{"compound": "perovskite-phase BaTiO3 with La occupying 1 of the Ba sites and N occupying 1 of the O sites in 8 formula units", "system": "lowest arrangement found, stress-free, space group Cm, pseudocubic axes a ≤ b ≤ c", "method": "PBEsol", "remark": "not checked against measurements; the cell is polar, so this may be a frozen ferroelectric's response; includes local shifts around the defects", "ionic dipole moment per unit volume from formal charges [μC cm⁻²]": 22.1}
{"compound": "otherwise uncovered (110) surface of GaSb", "system": "reaction C2H5* → C2H5(g) (desorption of a radical) at a surface Ga atom, a neighbouring Sb bears nothing, 1.58 nm² cell", "method": "r²SCAN+rVV10", "Ga–C bond length in the reactant state, before scission [angstrom]": 1.99}
{"compound": "Ru(0001), with a quarter layer of O in hcp hollows (2×2)", "system": "F atom (bonded to C) of intact adsorbed CH2F2, coverage 0.99 per nm²", "method": "PBEsol ΔSCF on r²SCAN+rVV10 geometries", "remark": "its lab check passed, but had no case like this", "F 1s BE (vs. E_F, one-point calibration to experiment) [eV]": 687.46}
{"compound": "non-crystalline Ta3N5", "system": "one triplet O2 molecule, at one cell's lowest site, centred 2.27 Å from the nearest atom of the undisturbed glass, closest contact O to Ta 2.28 Å", "method": "r²SCAN+rVV10", "remark": "not checked against measurements; a learned potential made the glass; the search can miss sites where the gas takes an electron or reacts; for the intact gas, which may also react with the glass; the gas is partly an ion, which semilocal DFT favours; some of the gas's spin passes to the glass", "incorporation energy relative to the isolated gas species (negative if bound) [eV]": 0.68, "zero-point correction to the dissolution energy [eV]": 0.06}
{"compound": "P substituting for Co at the Σ11 (113)[1-10] symmetric tilt grain boundary in fluorite CoSi2", "system": "one solute atom per 0.94 nm²", "method": "RPBE", "remark": "not checked against measurements; the fracture surfaces are metastable", "effect of solute on work of separation, per solute atom, Rice-Wang (positive = cohesion-enhancing, negative = embrittling), without solute rearrangement to other surface sites [eV]": -0.70}
{"compound": "hexagonal wurtzite Al0.67Sc0.33N(0001) slab between the Ti-terminated (111) surfaces of two TiN electrodes shorted together", "system": "8 cation planes thick, ordered alloy with zigzag chains of the rarer cation, rock-salt TiN strained to fit the film, single domain, with 1/3 O added for each outermost cation at its top interface, polarized away from the top interface, at the interface that the polarization points toward", "method": "r²SCAN+rVV10", "remark": "not checked against measurements; the electrode is strained by up to 5.6%; an interface reacted", "d(outermost film cations–first electrode plane) [angstrom]": 2.62, "interface-plane rumpling on the electrode side [angstrom]": 0.20, "areal charge density σ of the nearer electrode half from Bader analysis [e/nm²]": -0.23, "average Bader charge per N atom in the film's outermost N layer [e]": -2.23, "furthest extent of the film's nitrogen beyond its last cation layer towards the electrode [angstrom]": -0.54}
{"compound": "Si2N2O", "space_group": "Cmc21", "system": "Al on Si's site next to interstitial H, in its lowest form at each charge", "method": "DD-r²SCAN", "remark": "not checked against measurements", "defect relaxation volume in charge state +1 at E_F = E_VBM [Å^3]": 2.1, "relaxation volume for q = +1, E_F at the CBM [Å^3]": 12.3}
{"compound": "reaction Al(CH3)2ClF* → Al(CH3)ClF* + CH3* on Al-terminated D0₂₃-ZrAl3(110)", "method": "harmonic transition-state theory on RPBE//rev-vdW-DF2", "200 °C forward rate constant, log10(k/s⁻¹)": 0.1, "300 °C forward rate constant, log10(k/s⁻¹)": 2.1, "400 °C forward rate constant, log10(k/s⁻¹)": 3.5, "log10 of the site-normalized backward rate constant in s⁻¹ at unit coverages, 300 °C": 1.1}
{"compound": "amorphous mixed oxide of indium, gallium and zinc in the atomic proportions 1:2:1", "system": "Zn atom (with a share of the trapped electrons; neighbours O at 1.97, 2.03 and 2.28 Å; nearest metal Ga at 2.36 Å; 2.78 Å from the defect) at interstitial H (charge -1; as a hydroxyl; nearest metals Zn at 2.2 Å, Ga at 2.2 Å, In at 2.7 Å, Zn at 2.8 Å and Ga at 3.1 Å)", "method": "r²SCAN", "remark": "a learned potential made the glass; metals trap two of the electrons, and in HSE06 such forms are almost never as stable as charge +1", "Δn_s in the atomic sphere relative to the same atom without the defect": 0.08}
{"compound": "CH2CHCH2* → CH2CHCH* + H* on Al/Rh-terminated RhAl(110) with 5.9 preadsorbed AlCl per nm²", "system": "1.01 nm² cell", "method": "harmonic transition-state theory on r²SCAN+rVV10//rev-vdW-DF2", "remark": "the same calculation in rev-vdW-DF2 missed its lab check on clean surfaces' barriers; an adsorbed state may be short-lived; a lower path, on which other bonds change too, may exist; only an estimate, as no saddle converged", "200 °C forward rate constant, log10(k/s⁻¹)": -1.9, "300 °C forward rate constant, log10(k/s⁻¹)": 0.8, "400 °C forward rate constant, log10(k/s⁻¹)": 2.7, "log10 of the site-normalized backward rate constant in s⁻¹ at unit coverages, 300 °C": 7.9}
{"compound": "gas-phase ligand exchange between WOF4 and SiH3N(CH3)2 to form WO(N(CH3)2)F3 and SiH3F", "method": "ωB97X-D3(BJ)", "entropy of reaction at 298 K and 1 bar [J/(mol K)]": -2.0, "ZPE correction to ΔH_rxn [kJ mol⁻¹]": -0.6}
{"compound": "VN", "space_group": "P-6m2", "system": "interstitial Cd", "method": "RPBE on r²SCAN geometries", "remark": "not checked against measurements; a structure wasn't relaxed in its final electronic state; it pushes an atom of V off its site", "E_sol(Cd) vs. bulk Cd [eV]": 15.16}
{"compound": "Ge", "system": "As-O pair (As_Ge–O_i), at the measured lattice, charge +1, C1 symmetry, local vibrational mode: the 2nd highest of 2", "method": "HSE06", "ω_harm (64-site cell, 1 k-point) [cm⁻¹]": 439}
{"compound": "P42/nmc tetragonal Hf0.25Zr0.75O2, La on 6.25% of cation sites, compensating O vacancies on 1.56% of O sites", "system": "stress-free, one quasi-random Zr23Hf7La2O63 cell", "method": "LDA", "remark": "not checked against measurements", "orientationally averaged ε_∞": 5.44}
{"compound": "low-density amorphous InGaZnO4 (4.75 g/cm³)", "system": "Ga atom (neighbours O at 1.78, 1.84, 1.86 and 1.97 Å; nearest metal Ga at 2.94 Å; 3.69 Å from the defect) at an O vacancy with one H 3.6 Å away (charge 0; as H on metal; the missing O was bonded to 1 In, 2 Ga and 1 Zn; the metals nearest to the vacant site are Ga at 1.8 Å, Zn at 2.7 Å, Ga at 3.0 Å, Ga at 3.4 Å and Ga at 3.7 Å)", "method": "LAK on r²SCAN geometries", "remark": "a learned potential made the glass; this form is never the stable one in HSE06", "s-projected atomic spin population (PAW sphere) [electrons]": 0.002, "spin-up minus spin-down p occupancy of the atom's PAW sphere [electrons]": 0.003, "local d spin magnetization in the PAW sphere [electrons]": 0.001}
{"compound": "hydroxylated bixbyite Y2O3(111), with 3.1 bridging OH per nm², after replacing 2.1 OH per nm² by Br", "system": "1.94 nm² cell", "method": "r²SCAN+rVV10", "mean Bader charge per added bromine atom bonded to 3 Y [e]": -0.78, "average Br-Y distance for added Br with 3 bonded Y neighbors [angstrom]": 3.040}
{"compound": "AlN(10-10) with OH and H coadsorbed one per site on all first-layer Al and N atoms respectively", "system": "band of the O-H stretch of hydrogen-bonded OH bonded to Al and Hf (one mode per cell) at the reacting site after the step O-H* + Hf(NMe2)4 → O-Hf(NMe2)3* + HNMe2, 0.9 nm² cell", "method": "rev-vdW-DF2", "remark": "the product may have lower forms", "d_avg of the bonds involved in the stretching mode [angstrom]": 0.988}
{"compound": "reaction Ni(acac)2* → Ni(CH3C(O)CC(CH3)O)(acac)* + H* on Al/Ni-terminated NiAl(110) precovered with 11.0 H per nm²", "system": "1.64 nm² cell, acac: acetylacetonate", "method": "harmonic transition-state theory on r²SCAN+rVV10//rev-vdW-DF2", "remark": "the same calculation in rev-vdW-DF2 missed its lab check on clean surfaces' barriers; may be too fast, as any rise to the separated fragments isn't counted", "200 °C forward rate constant, log10(k/s⁻¹)": -14.1, "300 °C forward rate constant, log10(k/s⁻¹)": -9.5, "400 °C forward rate constant, log10(k/s⁻¹)": -6.3, "log10 of the reactive sticking probability at 300 °C, assuming no blocking by the layer": -9.7}
{"compound": "amorphous In2O3 (a-In2O3)", "system": "In atom (bonded to 6 O; to 5 O without the defect; 3.42 Å from the defect) at an O vacancy holding two H (charge +2; as one H on metal and a hydroxyl; the missing O was bonded to 3 In; nearest metals In at 2.2 Å, In at 2.3 Å, In at 2.4 Å, In at 3.2 Å and In at 3.2 Å)", "method": "r²SCAN", "remark": "such values missed their lab check, which had only other elements; a learned potential made the glass", "¹¹⁵In quadrupolar coupling constant C_Q [MHz]": 286, "quadrupolar asymmetry": 0.63}
{"compound": "bare W(110)", "system": "Al atom (bonded to O and 2 C, and to 2 W of the surface) of intact adsorbed AlMe2(OiPr), coverage 0.88 per nm²", "method": "RPBE ΔSCF on r²SCAN+rVV10 geometries", "remark": "not checked against measurements; at best metastable, as a reacted form is lower", "core-level Al 2p3/2 binding-energy shift (relative to Al bonded to O and 2 C in gaseous AlMe2(OiPr), after adding the adsorbate-free surface's work function) [eV]": -1.91}
{"compound": "F-covered α-quartz SiO2(0001) (9.7 F nm⁻²) with 5.6 HF nm⁻² adsorbed", "system": "1.44 nm² cell", "method": "RPBE//r²SCAN+rVV10", "remark": "a rebuilt layer, which a real surface needn't reach", "vacuum level offset between the modified and unmodified surfaces (modified minus unmodified), referenced to the bulk-like region of the slab [eV]": 0.29}
{"compound": "clean β-Si3N4(10-10) surface", "system": "C atom (bonded to 3 H and Si; C-Si 1.87 Å) of intact adsorbed SiMe3(NMe2), coverage 0.76 per nm²", "method": "PBEsol ΔSCF on r²SCAN+rVV10 geometries", "remark": "its lab check passed, but had no case like this; a bond of the surface opens", "binding energy E_b of the carbon 1s level with respect to the vacuum level of the surface without adsorbates (calibrated to one measured line) [eV]": 290.86}
{"compound": "monoclinic HfO2", "system": "F-Y pair (F_O–Y_Hf), charge -1, spin 1/2, on the O site with 3 Hf at a mean 2.08 Å, about C1 symmetry, nucleus: Hf with 7 O at 2.04 to 2.24 Å, 3.53 Å from the atom with the most spin", "method": "HSE06", "remark": "hardly checked against measurements for such a metal; the orbital term is left out, and may be large; the isotropic part lacks core polarization", "hafnium-177 hyperfine interaction tensor eigenvalue closest to zero [MHz]": 11.7, "principal component of A(¹⁷⁷Hf) with the second-largest magnitude [MHz]": 12.6, "¹⁷⁷Hf principal hyperfine coupling constant (largest in magnitude) [MHz]": 12.9}
{"compound": "gas-phase dissociative ionization e⁻ + P(SiMe3)Cl2 → PCl2⁺ + SiMe3 + 2 e⁻", "method": "r²SCAN-D4//ωB97X-D3(BJ)", "remark": "not checked against measurements", "thermodynamic threshold energy at 0 K [eV]": 11.36}